DFT results

[WC] BaSr₃O₃ [#160] (remark: doubtful: it includes the strain energy of another functional's geometry): energy of mixing from Ba4O3 and Sr4O3 in the P-43m structure = 6.516 meV/atom